Calculated properties

When mercuric iodide (HgI2) (P6_3/mmc, No. 194) is calculated with optB86b-vdW, the enthalpy of formation is -0.11 eV atom⁻¹. As measured, HgI2 (α, P42/nmc) has a formation enthalpy of -25.2 kcal/mol (298 K). When gallium arsenate (GaAsO4) (Cmmm, No. 65) is calculated with r2SCAN, the enthalpy of formation is -1.61 eV atom⁻¹. As measured, GaAsO4 (P3121) has a formation enthalpy of -240.6 kcal/mol (298 K). When ZnBe4Te5 (I-4) (temperature: 300, grain: 20) is calculated with r2SCAN, the largest principal value of the r2SCAN BTE lattice thermal conductivity tensor at 300 K is 22.79 W/(m·K), the lattice contribution to the thermal conductivity at 300 K (directional average, single isotope per element, r2SCAN + BTE) is 25.93 W/(m·K), the four-phonon scattering fraction for heat-carrying modes at 300 K from the Boltzmann transport equation with r2SCAN is 6.3 %, the MFP below which phonons contribute 50% of κ_lat at 300 K (r²SCAN, BTE) is 175.4 nm, the r2SCAN phonon thermal conductivity in the a direction at 300 K from Boltzmann transport theory is 22.79 W/(m·K) and the lattice thermal conductivity along the b axis at 300 K (BTE, r2SCAN) is 22.79 W/(m·K). When AlZnCs2As2Br (I-4m2, No. 119) is calculated with r2SCAN, the K0 is 28 GPa. When Zn2Cu4Sr(010) surface (Pnma, No. 62) is calculated with r2SCAN, the electron work function is 3.50 eV. When Ga2ZnGeN4 (Pmc2_1, No. 26) is calculated with r2SCAN, the r2SCAN phonon thermal conductivity in the a direction at 300 K from Boltzmann transport theory is 72.49 W/(m·K), the lattice thermal conductivity along the b axis at 300 K (BTE, r2SCAN) is 74.23 W/(m·K), the c-axis lattice thermal conductivity at 300 K from the Boltzmann transport equation with r2SCAN is 73.53 W/(m·K), the MFP below which phonons contribute 50% of κ_lat at 300 K (r²SCAN, BTE) is 451.7 nm, the lattice contribution to the thermal conductivity at 300 K (directional average, single isotope per element, r2SCAN + BTE) is 79.25 W/(m·K) and the four-phonon scattering fraction for heat-carrying modes at 300 K from the Boltzmann transport equation with r2SCAN is 3.3 %. We ran HSE06 on Cd2Sc3SbS8 (R-3m) and found that its enthalpy of formation is -1.42 eV atom⁻¹. When the (010) surface of W2IrB6 (Cmcm) is calculated with r2SCAN, the electron work function is 4.90 eV. We ran Boltzmann equation in r2SCAN, with Al's mass set to 114.8 on InAlB2O6 (R-3, No. 148) (temperature: 300, mass of: Al, mass: 114.8) and found that its off-diagonal share of the phonon thermal conductivity at 300 K from r2SCAN Boltzmann transport with one atomic species assigned a different mass is 1.41 %, its relative weight of four-phonon processes in the scattering of heat-conducting phonons at 300 K after changing the mass of one atomic species (r2SCAN Boltzmann transport) is 3.1 %, its mean free path above which phonons carry half of the heat at 300 K (Boltzmann transport equation, r²SCAN, altered mass for one element) is 77.3 nm, its BTE-calculated LTC along the a axis at 300 K using r2SCAN with one element assigned a different mass is 18.29 W/(m·K), its phonon thermal conductivity along the b axis at T = 300 K from r²SCAN Boltzmann transport calculations with the mass of one atomic species modified is 18.29 W/(m·K) and its κph ∥ c (300 K, phonon BTE, DFT-r2SCAN, modified mass for one element) is 16.71 W/(m·K). We ran HSE06 on Ag2In2Te3Se (C2) and found that its calculated E_gap is 0.95 eV. We ran r2SCAN+rVV10 on GaIn3LiP3TeS (P2, No. 3) and found that its enthalpy of formation is -0.58 eV atom⁻¹. When TiCaBaO4 (P2_1/c, No. 14) is calculated with r2SCAN, the magnetic moment per atom is 0.00 Bohr magnetons per atom.